Relaxed structures from a DFT study of these cases:
- solid Ru(C9H15N2Si)2(cod) (C9H15N2Si has SMILES Cc1cc[n-]c(=N[Si](C)(C)C)c1); molecular crystal
- gaseous Ru(C9H15N2Si)2(cod) (C9H15N2Si has SMILES Cc1cc[n-]c(=N[Si](C)(C)C)c1)

They can include metastable forms, forms that only their symmetry keeps from distorting, and reference structures, such as a clean host or a free molecule. Many lattices were held, and may come from another functional.

The crystal (RuSi2C26H42N4), relaxed in rev-vdW-DF2 with the lattice free:
{"group": "C2/c", "cell": {"a": 16.191, "b": 15.945, "c": 21.089, "beta": 96.26}, "sites": [["C", "8f", 0.003, 0.2285, 0.911], ["C", "8f", 0.0765, 0.1538, 0.1523], ["C", "8f", 0.0791, 0.3804, 0.3384], ["C", "8f", 0.0808, 0.0621, 0.5754], ["C", "8f", 0.0887, 0.4698, 0.4385], ["C", "8f", 0.091, 0.4092, 0.666], ["C", "8f", 0.0941, 0.3361, 0.7127], ["C", "8f", 0.0984, 0.0514, 0.8106], ["C", "8f", 0.0993, 0.3171, 0.0812], ["C", "8f", 0.1087, 0.1078, 0.7619], ["C", "8f", 0.1166, 0.3272, 0.2978], ["C", "8f", 0.1248, 0.2142, 0.4942], ["C", "8f", 0.126, 0.41, 0.3943], ["C", "8f", 0.1322, 0.3452, 0.7756], ["C", "8f", 0.1394, 0.0004, 0.4231], ["C", "8f", 0.1501, 0.0579, 0.8687], ["C", "8f", 0.1635, 0.4071, 0.6244], ["C", "8f", 0.174, 0.4254, 0.8001], ["C", "8f", 0.2039, 0.1641, 0.0552], ["C", "8f", 0.2084, 0.3847, 0.4072], ["C", "8f", 0.2097, 0.1212, 0.876], ["C", "8f", 0.2179, 0.1773, 0.8251], ["C", "8f", 0.2233, 0.112, 0.2799], ["C", "8f", 0.2412, 0.3672, 0.6581], ["C", "8f", 0.2416, 0.4569, 0.7597], ["C", "8f", 0.2437, 0.3299, 0.3647], ["H", "8f", 0.0019, 0.2974, 0.9122], ["H", "8f", 0.0145, 0.3996, 0.3264], ["H", "8f", 0.0234, 0.4542, 0.4433], ["H", "8f", 0.0252, 0.2078, 0.866], ["H", "8f", 0.0304, 0.1358, 0.1121], ["H", "8f", 0.0313, 0.4085, 0.6353], ["H", "8f", 0.0333, 0.3013, 0.0683], ["H", "8f", 0.0382, 0.0435, 0.5334], ["H", "8f", 0.0427, 0.1861, 0.1878], ["H", "8f", 0.0445, 0.2894, 0.7045], ["H", "8f", 0.0496, 0.2076, 0.95], ["H", "8f", 0.0516, 0.0437, 0.6182], ["H", "8f", 0.0518, 0.0016, 0.8034], ["H", "8f", 0.0707, 0.1056, 0.7158], ["H", "8f", 0.0776, 0.1928, 0.4559], ["H", "8f", 0.0836, 0.3034, 0.2534], ["H", "8f", 0.0897, 0.4655, 0.9197], ["H", "8f", 0.0914, 0.4686, 0.693], ["H", "8f", 0.102, 0.3712, 0.1139], ["H", "8f", 0.1031, 0.0302, 0.9579], ["H", "8f", 0.1032, 0.0955, 0.1735], ["H", "8f", 0.1065, 0.058, 0.4065], ["H", "8f", 0.1098, 0.3054, 0.8126], ["H", "8f", 0.1237, 0.47, 0.4863], ["H", "8f", 0.1248, 0.3371, 0.0372], ["H", "8f", 0.1267, 0.4748, 0.8034], ["H", "8f", 0.127, 0.2832, 0.4916], ["H", "8f", 0.1383, 0.0254, 0.575], ["H", "8f", 0.1448, 0.37, 0.581], ["H", "8f", 0.1567, 0.1248, 0.2693], ["H", "8f", 0.161, 0.1633, 0.0108], ["H", "8f", 0.1773, 0.4714, 0.6082], ["H", "8f", 0.1857, 0.191, 0.4829], ["H", "8f", 0.1998, 0.018, 0.4488], ["H", "8f", 0.202, 0.4141, 0.8493], ["H", "8f", 0.2075, 0.0144, 0.2085], ["H", "8f", 0.2173, 0.4919, 0.2275], ["H", "8f", 0.2173, 0.1604, 0.3742], ["H", "8f", 0.2188, 0.0985, 0.0682], ["H", "8f", 0.2382, 0.3049, 0.9555], ["H", "8f", 0.2452, 0.4063, 0.4507], ["H", "8f", 0.249, 0.1278, 0.9211], ["N", "8f", 0.1667, 0.1677, 0.7692], ["N", "8f", 0.1798, 0.2047, 0.6335], ["N", "8f", 0.1958, 0.3031, 0.3107], ["N", "8f", 0.2316, 0.256, 0.1804], ["Ru", "8f", 0.2118, 0.2691, 0.723], ["Si", "8f", 0.0986, 0.1792, 0.575], ["Si", "8f", 0.1562, 0.223, 0.12]]}

A free molecule (26 C, 42 H, 4 N, 1 Ru and 2 Si atoms), relaxed in rev-vdW-DF2:
75
pbc="F F F"
H 1.832 -3.521 2.868
H 2.387 4.2 0.798
H -0.128 -2.033 2.355
H 1.915 2.32 -0.802
H 3.588 -2.313 -0.892
H -0.848 2.755 3.273
H 3.736 -4.939 1.439
H 4.573 -3.576 2.2
H 4.769 -3.871 0.454
H 0.97 5.697 2.651
H 2.062 4.645 3.566
H 0.329 4.692 3.977
H -1.25 0.361 -4.348
H -2.776 0.091 -3.528
H -4.207 1.151 -1.682
H -3.811 0.959 0.027
H -1.95 -2.143 -3.668
H -0.269 -1.616 -3.572
H -4.331 -1.26 -0.501
H -3.767 -1.145 -2.158
H 2.516 1.303 -4.625
H 1.588 2.048 -3.307
H 0.829 0.821 -4.354
H 4.598 -0.36 -1.422
H 3.952 1.289 -1.468
H 4.758 0.61 -2.902
H 3.095 -2.634 -3.201
H 1.833 -2.093 -4.325
H 3.515 -1.563 -4.559
H -3.219 2.614 3.094
H -4.299 1.437 3.878
H -4.373 1.684 2.118
H -2.661 -2.221 2.374
H -3.998 -1.331 1.6
H -3.968 -1.537 3.363
H -0.887 0.958 4.646
H -0.714 -0.768 4.282
H -2.137 -0.188 5.18
H -0.496 1.697 -2.531
H -1.943 2.231 -0.695
H -0.514 -2.626 -1.44
H -2.224 -2.135 0.168
C 1.804 -2.941 1.944
C 1.587 3.487 1.003
C 0.718 -2.124 1.67
C 1.334 2.455 0.113
C 2.862 -3.011 1.012
C 0.795 3.6 2.166
C 2.787 -2.257 -0.154
C -0.216 2.671 2.388
N 0.659 -1.395 0.55
N 0.366 1.56 0.34
N 1.337 -0.613 -1.416
N -1.328 0.615 1.424
C 4.049 -3.895 1.284
C 1.046 4.715 3.144
C -1.684 0.016 -3.396
C -3.483 0.681 -0.986
C -1.268 -1.445 -3.142
C -3.518 -0.853 -1.124
C 1.761 1.103 -3.845
C 4.084 0.371 -2.063
C 2.747 -1.776 -3.797
C -3.688 1.624 2.979
C -3.336 -1.357 2.477
C -1.444 0.054 4.357
C 1.662 -1.426 -0.383
C -0.428 1.625 1.456
C -1.252 0.95 -2.271
C -2.1 1.264 -1.191
C -1.192 -1.794 -1.67
C -2.198 -1.505 -0.727
Si 2.43 -0.251 -2.732
Si -2.412 0.253 2.747
Ru -0.56 -0.09 -0.487
